2H-MoSe2 (space group P63/mmc), F on Se's site, in the growth that favours it most by r2SCAN+rVV10 with HSE06 band edges => energy of formation for net charge +1 with the electron chemical potential at the VBM 0.80 eV, energy of formation for net charge 0 with the electron chemical potential at the VBM 1.55 eV, energy of formation for net charge -1 with the electron chemical potential at the VBM 2.91 eV
ordered Hf<sub>0.5</sub>Zr<sub>0.5</sub>O<sub>2</sub> (space group Pc, No. 7), Ta<sub>Hf</sub>-Y<sub>Zr</sub>, ordered alloy structure by PBE0 (remark: some electrons of Ta_Hf–Y_Zr(-4) may be the host's own; some electrons of Ta_Hf(-3) may be the host's own) => complex binding energy (Ta<sub>Hf</sub><sup>-3</sup> + Y<sub>Zr</sub><sup>-1</sup> → (Ta<sub>Hf</sub>–Y<sub>Zr</sub>)<sup>-4</sup>, > 0 is attractive) -0.29 eV
Ga<sub>2</sub>O<sub>7</sub>Sb<sub>2</sub>Sr (space group R32, No. 155), (0001) surface, terminated by half a layer of O, with Sb beneath, from the bulk band edges by hybrid DFT (HSE06) => EA 2.8 eV
MnO<sub>6</sub>Pd<sub>2</sub> (space group P-31m, No. 162), (0001) surface, terminated by 3 O, with MnPd<sub>2</sub> beneath, from the bulk band edges by r2SCAN+rVV10 => EA 6.7 eV
AgNb<sub>3</sub>O<sub>8</sub> (space group Ibam, No. 72) by DFT (r2SCAN) => ΔE<sub>hull</sub> 9 meV/atom, cohesive energy per atom 6.29 eV/atom, mass per unit volume 6.33 g/cm3
AlGaInSb<sub>3</sub> (space group Imm2, No. 44), (010) surface, AlGaInSb3-terminated, with AlGaInSb3 beneath by r2SCAN+rVV10 => out-of-plane displacement of outer indium atoms (positive away from the slab centre) -0.51 angstrom, out-of-plane displacement of outer gallium atoms (positive away from the slab centre) -0.52 angstrom, out-of-plane displacement of outer aluminum atoms (positive away from the slab centre) -0.55 angstrom
monoclinic AlNbO4 (space group C2/m), (010) surface, ending in AlNbO4 over AlNbO4 by DFT (r2SCAN) => filled surface-state level above E<sub>v</sub> 0.36 eV, scalar surface stress ½ Tr f (positive if tensile) 0.4 N/m
BaPdS<sub>2</sub> (space group Cmcm, No. 63), neutral v<sub>S</sub> defect, sulfur-rich environment by r2SCAN+rVV10 => E<sub>f</sub> 2.2 eV